First-principles data

We ran MEAM (force field) on dhcp aluminum (+1% biaxial strain in the (0001) plane) and found that its min. optical phonon freq. at Γ (imag. as negative) is 95.06 cm^-1.
When K4ZnP2 (space group R-3m, no. 166) is calculated with PBEsol, the min. optical phonon freq. at Γ (imag. as negative) is 52.44 cm^-1.